DFT results

Crystal, Space group, Case, Theory, Remark, Result
Hg3Zn3Se2Te4, Cm, "neutral Se vacancy (site 1 of 2), 36-atom cell, from the pure elements", DFT-LDA, doubtful: it includes the strain energy of another functional's geometry, formation energy E_f 2.08 eV
NaGaSi, P-3m1, -, r2SCAN meta-GGA, -, unit-cell parameter a 4.095 Å; lattice parameter c 9.367 Å